DFT results

Crystal	Symmetry	Functional	Result
cubic NbMoBe₄	F4̄3m	r2SCAN meta-GGA	crystal density 5.66 g cm⁻³; E_coh 4.83 eV atom⁻¹; DOS at the Fermi level 0.57 per eV per atom
Co2WSi	Cm	r2SCAN meta-GGA	highest magnetic moment on any atom 1.72 μB; magnetization 0.26 T; absolute DOS spin polarization at EF 10 %; E(lowest non-FM order) − E(FM) 297 meV per magnetic atom
monoclinic CaBe(OH)₄	Cc	r2SCAN+rVV10	mean atomic volume 8.1 Å^3/atom
trigonal bismuth orthoborate	P3₂	r2SCAN+rVV10	crystal density 7.12 g cm⁻³; E_coh 5.47 eV atom⁻¹
monoclinic C₃NBr	P2₁/m	r2SCAN+D4	magnetization M 0.00 Bohr magnetons per atom
monoclinic Fe₅O₇	Cm	r2SCAN+U	formation energy -1.55 eV atom⁻¹
Ta2Ni2Os	I4/mmm	r2SCAN meta-GGA	magnetization M 0.00 Bohr magnetons per atom
HfZn3	Pm-3m	r2SCAN meta-GGA	G 37 GPa
ScHfIr8	P4/m	r2SCAN meta-GGA	bulk elastic modulus 275 GPa
monoclinic W₂CoNiSi₂	P2₁/m	r2SCAN meta-GGA	G 173 GPa; Young's modulus E 435 GPa
monoclinic Rb₃TaMn₂As₄	Cm	r2SCAN+rVV10	magnetization M 0.00 Bohr magnetons per atom
hexagonal Ta₂IrB₆	P6̄m2	GGA-PBE	formation energy -0.45 eV atom⁻¹
monoclinic (NH₄)₂S₄	C2	r2SCAN+rVV10	magnetization M 0.00 Bohr magnetons per atom
Li2Fe2OSe3	Pc	r2SCAN meta-GGA	formation energy -1.05 eV atom⁻¹
BaCdS2	Pnma	G0W0 from r2SCAN	offset of the lowest direct bandgap above the fundamental bandgap in one-shot GW before excitonic corrections 0.00 eV
trigonal Ba₃Pb₂Al₂O₁₀	P3̄m1	r2SCAN meta-GGA	calculated Eg (direct) 1.04 eV